Computed values

bare (111) face of copper, reaction Hf(NMe2)4 → C8H23HfN4* + H* (by C-H scission; Hf(NMe2)4 = tetrakis(dimethylamido)hafnium) at a full inhibitor layer of 2,2,6,6-tetramethyl-3,5-heptanedione (enol) (bound by Hthd → C11H19O2* + ½ H2; 1.3 per nm²), at a gas pressure of 10 Pa, in a 1.48 nm² simulation cell
functional: transition-state theory on r2SCAN+rVV10
remark: not checked against measurements; assumes that the H is carried off; the inhibitors move aside, over an unknown barrier; with estimated vibrations
log10 of the site-normalised net rate (s⁻¹) at 150 °C, parallel reactions not considered: -6.9
log10 of the site-normalised net rate (s⁻¹) at 250 °C, parallel reactions not considered: -6.6
log10 of the site-normalised net rate (s⁻¹) at 350 °C, parallel reactions not considered: -6.4

bare TiN(100) slab, reaction MoO2Cl2 → MoO2Cl* + Cl* at a full inhibitor layer of trimethoxy(phenyl)silane (bound by SiPh(OMe)3 → SiC8H11O2* + CH3O*; 1.1 per nm²), less one molecule per cell,, at a gas pressure of 10 Pa, in a 1.78 nm² simulation cell
functional: transition-state theory on optB88-vdW//r2SCAN+rVV10
remark: not checked against measurements; the product can fall back, so it assumes a further step that takes 1 s; with estimated vibrations
log10 of the site-normalised net rate (s⁻¹) at 250 °C, parallel reactions not considered: -2.1
log10 of the site-normalised net rate (s⁻¹) at 400 °C, parallel reactions not considered: -1.4
log10 of the site-normalised net rate (s⁻¹) at 550 °C, parallel reactions not considered: -1.0

bare (0001) face of ruthenium, reaction [C4H7O]* + Hf(OtBu)4 → OtBu* + [C4H7O]Hf(OtBu)3* (Hf(OtBu)4 = tetrakis(tert-butoxo)hafnium) at a full inhibitor layer of butanal (bound by butanal → C4H7O* + ½ H2; 3.8 per nm²), at a gas pressure of 10 Pa, in a 1.57 nm² simulation cell
functional: transition-state theory on rev-vdW-DF2//r2SCAN+rVV10
remark: not checked against measurements; from a constrained structure, not a true saddle; the final products' energy is unknown; with estimated vibrations
log10 of the site-normalised net rate (s⁻¹) at 150 °C, parallel reactions not considered: -40.9
log10 of the site-normalised net rate (s⁻¹) at 250 °C, parallel reactions not considered: -34.1
log10 of the site-normalised net rate (s⁻¹) at 350 °C, parallel reactions not considered: -29.5

a-HfO2 (6.7 OH/nm²), reaction [C5H7O2]* + Hf(NEtMe)4 → NEtMe* + [C5H7O2]Hf(NEtMe)3* (Hf(NEtMe)4 = tetrakis(ethylmethylamido)hafnium) at a full inhibitor layer of acetylacetone (enol) (bound by Hacac + OH* → C5H7O2* + H2O; 3.3 per nm²), less one molecule per cell,, at a gas pressure of 10 Pa, in a 1.19 nm² simulation cell
functional: transition-state theory on ωB97M-V//r2SCAN+rVV10
remark: not checked against measurements; crowded by its periodic images; from a constrained structure, not a true saddle; one patch of a glass that a learned potential made; other bonds change too; the product can fall back, so it assumes a further step that takes 1 s; with estimated vibrations
log10 of the site-normalised net rate (s⁻¹) at 150 °C, parallel reactions not considered: -24.0
log10 of the site-normalised net rate (s⁻¹) at 250 °C, parallel reactions not considered: -21.1
log10 of the site-normalised net rate (s⁻¹) at 350 °C, parallel reactions not considered: -19.8

a-Al2O3 (7.2 OH/nm²) bearing O-WCl4* from O-H* + WCl5 → O-WCl4* + HCl, reaction WCl4* + H2 → WHCl3* + HCl, at a gas pressure of 10 Pa, in a 1.11 nm² simulation cell
functional: transition-state theory on rev-vdW-DF2//r2SCAN+rVV10
remark: not checked against measurements; one patch of a glass that a learned potential made; the precursor's own reaction is doubtful; the slab has a lower form
log10 of the site-normalised net rate (s⁻¹) at 150 °C, parallel reactions not considered: -9.9
log10 of the site-normalised net rate (s⁻¹) at 250 °C, parallel reactions not considered: -7.5
log10 of the site-normalised net rate (s⁻¹) at 350 °C, parallel reactions not considered: -5.9
log10 of the site-normalised net rate (s⁻¹) at 450 °C, parallel reactions not considered: -4.7

a-SiO2 (4.1 OH/nm²), reaction O-H* + Ru(EtCp)2 → O-Ru(EtCp)* + EtCpH (Ru(EtCp)2 = bis(ethylcyclopentadienyl)ruthenium) at a full inhibitor layer of trimethoxy(phenyl)silane (bound by SiPh(OMe)3 + H* → SiC8H11O2* + CH4O; 2.1 per nm²), at a gas pressure of 10 Pa, in a 1.45 nm² simulation cell
functional: transition-state theory on HSE06-D3(BJ)//r2SCAN+rVV10
remark: not checked against measurements; one patch of a glass that a learned potential made; the slab has a lower form; with estimated vibrations
log10 of the site-normalised net rate (s⁻¹) at 150 °C, parallel reactions not considered: -33.6
log10 of the site-normalised net rate (s⁻¹) at 250 °C, parallel reactions not considered: -27.8
log10 of the site-normalised net rate (s⁻¹) at 350 °C, parallel reactions not considered: -23.8

bare (110) face of tungsten, reaction Hf(MeCp)2Me(OMe) → Hf(MeCp)2(OMe)* + Me* (Hf(MeCp)2Me(OMe) = methoxo(methyl)bis(methylcyclopentadienyl)hafnium), at a gas pressure of 10 Pa, in a 1.13 nm² simulation cell
functional: transition-state theory on rev-vdW-DF2//r2SCAN+rVV10
remark: this method missed its lab check on sticking probabilities; a lower path may exist; crowded by its periodic images; the adsorbed molecule has a nearly broken bond; the saddle may be that of another motion
log10 of the site-normalised net rate (s⁻¹) at 150 °C, parallel reactions not considered: 4.1
log10 of the site-normalised net rate (s⁻¹) at 250 °C, parallel reactions not considered: 4.1
log10 of the site-normalised net rate (s⁻¹) at 350 °C, parallel reactions not considered: 4.0
log10 of the site-normalised net rate (s⁻¹) at 450 °C, parallel reactions not considered: 4.0

amorphous Si3N4 with 4.3×10¹⁴ cm⁻² NH2 and 4.3×10¹⁴ cm⁻² NH, reaction FC6H4NH2 → C6H5FN* + H* (by N-H scission, opening one of the surface's Si-N bonds), at a gas pressure of 10 Pa, in a 1.16 nm² simulation cell
functional: transition-state theory on optB88-vdW//r2SCAN+rVV10
remark: r2SCAN+rVV10 missed its lab check on sticking probabilities; a lower path may exist; its edge-sharing tetrahedra may be unusually reactive; one patch of a glass that a learned potential made; the adsorbed and transition states count from slightly different forms of the surface; the product can fall back, so it assumes a further step that takes 1 s; the slab has a lower form
log10 of the site-normalised net rate (s⁻¹) at 150 °C, parallel reactions not considered: -8.1
log10 of the site-normalised net rate (s⁻¹) at 250 °C, parallel reactions not considered: -7.2
log10 of the site-normalised net rate (s⁻¹) at 350 °C, parallel reactions not considered: -8.0
log10 of the site-normalised net rate (s⁻¹) at 450 °C, parallel reactions not considered: -8.8

bare Mo(110), reaction Mo(CO)6 → Mo(CO)5* + CO* at a full inhibitor layer of 1,3-dimethylimidazol-2-ylidene (bound by IMe → C5H7N2* + ½ H2; 2.6 per nm²), 1.54 nm² cell, gas at 10 Pa
functional: transition-state theory on r2SCAN+rVV10
remark: not checked against measurements; an unconfirmed saddle; the inhibitors move aside, over an unknown barrier; with estimated vibrations
log10 of the site-normalised net rate (s⁻¹) at 150 °C, parallel reactions not considered: -14.5
log10 of the site-normalised net rate (s⁻¹) at 250 °C, parallel reactions not considered: -12.4
log10 of the site-normalised net rate (s⁻¹) at 350 °C, parallel reactions not considered: -11.0

a-Ta2O5 (4.7 OH/nm²), reaction O-H* + HfCpCl3 → O-HfCl3* + CpH (HfCpCl3 = trichloro(cyclopentadienyl)hafnium), at a gas pressure of 10 Pa, in a 1.27 nm² simulation cell
functional: transition-state theory on r2SCAN+rVV10
remark: this method missed its lab check on sticking probabilities; includes a surface proton's move; one patch of a glass that a learned potential made; other bonds change too; the slab has a lower form; with estimated vibrations
log10 of the site-normalised net rate (s⁻¹) at 150 °C, parallel reactions not considered: -2.9
log10 of the site-normalised net rate (s⁻¹) at 250 °C, parallel reactions not considered: 0.0
log10 of the site-normalised net rate (s⁻¹) at 350 °C, parallel reactions not considered: 2.0
log10 of the site-normalised net rate (s⁻¹) at 450 °C, parallel reactions not considered: 2.1

H-terminated Si(100)-(2×1), one H per surface dimer atom, reaction Si-H* + Ru(EtCp)(dmpd) → Si-Ru(EtCp)* + Hdmpd (Ru(EtCp)(dmpd) = (2,4-dimethylpentadienyl)(ethylcyclopentadienyl)ruthenium), at a gas pressure of 10 Pa, in a 1.18 nm² simulation cell
functional: transition-state theory on r2SCAN+rVV10
remark: this method missed its lab check on sticking probabilities; crowded by its periodic images
log10 of the site-normalised net rate (s⁻¹) at 150 °C, parallel reactions not considered: -12.8
log10 of the site-normalised net rate (s⁻¹) at 250 °C, parallel reactions not considered: -10.5
log10 of the site-normalised net rate (s⁻¹) at 350 °C, parallel reactions not considered: -8.9
log10 of the site-normalised net rate (s⁻¹) at 450 °C, parallel reactions not considered: -7.7

non-crystalline RuO2 skin on Ru(0001) carrying 3.8 OH groups per nm² (native oxide of ruthenium, modelled), reaction HfCl4 → HfCl3* + Cl* at a full inhibitor layer of aniline (bound by aniline + OH* → C6H6N* + H2O; 3.8 per nm²), at a gas pressure of 10 Pa, in a 1.57 nm² simulation cell
functional: transition-state theory on rev-vdW-DF2//r2SCAN+rVV10
remark: not checked against measurements; from a constrained structure, not a true saddle; its electronic state is in doubt; one patch of a glass that a learned potential made; other bonds change too; the product can fall back, so it assumes a further step that takes 1 s; the top may be a constrained point on the way into the layer; with estimated vibrations
log10 of the site-normalised net rate (s⁻¹) at 150 °C, parallel reactions not considered: -14.4
log10 of the site-normalised net rate (s⁻¹) at 250 °C, parallel reactions not considered: -12.3
log10 of the site-normalised net rate (s⁻¹) at 350 °C, parallel reactions not considered: -12.4

a-TiO2 (4.1 OH/nm²), reaction [C4H9S]* + Ti(NMe2)4 → NMe2* + [C4H9S]Ti(NMe2)3 (Ti(NMe2)4 = tetrakis(dimethylamido)titanium) at a full inhibitor layer of butanethiol (bound by BuSH + OH* → C4H9S* + H2O; 2.7 per nm²), less one molecule per cell,, at a gas pressure of 10 Pa, in a 1.46 nm² simulation cell
functional: transition-state theory on optB88-vdW//r2SCAN+rVV10
remark: not checked against measurements; no saddle was found; one patch of a glass that a learned potential made; the adsorbed product is only the whole precursor, with a bridging ligand; the products lie above the transition state; with estimated vibrations
log10 of the site-normalised net rate (s⁻¹) at 150 °C, parallel reactions not considered: -2.2
log10 of the site-normalised net rate (s⁻¹) at 250 °C, parallel reactions not considered: 1.4
log10 of the site-normalised net rate (s⁻¹) at 350 °C, parallel reactions not considered: 1.9

Cu native-oxide surrogate, Cu2O(100) with 5.6 bridging OH per square nanometer, reaction O-H* + Ru(tmm)(CO)3 → O-Ru(CO)3(tmm·H)* (Ru(tmm)(CO)3 = tricarbonyl(trimethylenemethane)ruthenium) at a full inhibitor layer of 3-hexyne (bound by hexyne + H* → C6H11*; 2.8 per nm²), at a gas pressure of 10 Pa, in a 1.43 nm² simulation cell
functional: transition-state theory on r2SCAN+rVV10
remark: not checked against measurements; the product can fall back, so it assumes a further step that takes 1 s; with estimated vibrations
log10 of the site-normalised net rate (s⁻¹) at 150 °C, parallel reactions not considered: -28.8
log10 of the site-normalised net rate (s⁻¹) at 250 °C, parallel reactions not considered: -26.0
log10 of the site-normalised net rate (s⁻¹) at 350 °C, parallel reactions not considered: -24.0